Computed values

* trigonal SrMg2PAs (P3m1, #156): DFT (r2SCAN) volume 24 Å³/atom
* WReS3Se (P3m1): vdW-DF2 volume 21 Å³/atom
* TiRuIrIn (F-43m): DFT (PBEsol) volume 15 Å³/atom
* tetragonal BaNi2P2 (I4/mmm, #139), +2.4% (001) biaxial strain: HSE12 volume 19 Å³/atom
* tetragonal SrAu2ZnGa (I-4m2, #119): PET-OMat-S (machine-learned potential) volume 22 Å³/atom
* hexagonal InSnSb (P6_3mc, #186), uniaxially strained by -1.2% along [0001]: r2SCAN+D3(BJ) volume 29 Å³/atom
* tetragonal CaMgAu2 (P4/mmm, #123): PET-OMat-S (machine-learned potential) volume 21 Å³/atom
* hexagonal Cr2AlB (P6_3/mmc, #194), uniaxially strained by +0.8% along [11-20]: hybrid DFT (HSE06) volume 11 Å³/atom